First-principles data

| compound | symmetry | system | method | formation energy of the unrelaxed defect [eV] | change in net magnetic moment [μ_B] |
|---|---|---|---|---|---|
| Nb10C7 | C2/m | neutral C vacancy, site 4g at 0 0.4 0, C-rich | r²SCAN | 1.82 | 0.0 |